First-principles data

compound  space group  system  method  result
ordered Si2Ge0.5Sn0.5C  P3m1, trigonal  -  PET-MAD-S 1.6 (machine-learned potential)  elastic stiffness constant C44 49.72 GPa; highest Γ-point phonon frequency of the simulation cell 758.7 cm⁻¹; mixing energy relative to Si4Ge3Sn and Si4C3Sn in the P3m1 structure 114.4 meV per atom
rock salt PbTe  Fm-3m, cubic  (110) facet, 18.2 Å thick film  PET-OMat-S (machine-learned potential)  γ_surf 0.22 J/m2